| Compound | Symmetry | Case | Functional | Result | experiment |
|---|---|---|---|---|---|
| LiMgSiS | R-3m | (0001) surface | r2SCAN | ionization potential (IP) 1.50 eV | - |
| ScInSe2 | R-3m | - | the study of doping limits (r2SCAN+rVV10, against HSE06's band edges) | p-type Fermi-level pinning energy above the valence-band maximum -1.07 eV; n-type pinning energy below the CBM 0.82 eV | - |
| TiZnSb | P4/nmm | - | r2SCAN | max. atomic moment 0.53 μ_B; μ_0M 0.00 T; modulus of the electron spin polarization P(E_F) 0.00 %; min(E_non-FM) − E_FM -4.1 meV per magnetic atom | - |
| Ta2N3 | P-4m2 | (001) surface, slab: large | learned potential, on a structure that it relaxed and DFT didn't | E_ads(H) from an ML potential on its own relaxed geometry without DFT relaxation -0.83 eV; E_ads(N) from an ML potential on its own relaxed geometry without DFT relaxation 1.32 eV; E_ads(H) − E_ads(N) from an MLIP (MLIP-relaxed structure, no DFT relaxation) -2.15 eV | - |
| AgSbSiO5 | C2/c | - | HSE06 | calculated lowest direct bandgap 2.91 eV | - |
| Mo5InB5 | Cmmm | (010) facet | the study of adsorption in HSE06+D4 (starting from r2SCAN's structures) | ΔE_ads of O (HSE06-D4) 1.07 eV | - |
| Y2Ni3Ga | R-3m | - | r2SCAN | volume per atom 16.1 Å^3/atom | - |
| honeycomb sodium iridate | - | - | r2SCAN | formation enthalpy -1.37 eV atom⁻¹ | - |
| cesium nitrite | P3_121 | (01-12) facet | r2SCAN | surface energy per unit area 0.09 J/m2 | - |
| Ga7RhO12 | P-1 | - | HSE06 | calculated bandgap 3.29 eV | - |
| Ge | P43212 | - | r2SCAN | incompressibility 63 GPa | bulk modulus 76 GPa (Ge-III, st12, pressure derivative fixed at 5, compression) |
| BaSrBe4N4 | P4/mmm | - | r2SCAN+rVV10 | ρ 5.10 g/cm^3; E_hull (compound itself excluded from the hull) 62 meV/atom; cohesive energy (E_coh) 5.05 eV atom⁻¹ | - |
| SrCa2SiO5 | I4/mcm | (100) facet | r2SCAN | E_ad (intact CH4, r2SCAN) -0.26 eV | - |
| TaNb2Au | P4/nmm | - | PBEsol | net magnetic moment μ 0.00 μ_B/atom | - |
| KSrIrTaO6 | F-43m | - | r2SCAN | volume per atom 12.4 Å^3/atom | - |
| ScCo2B2 | I4/mmm | - | r2SCAN | formation enthalpy -0.56 eV atom⁻¹ | - |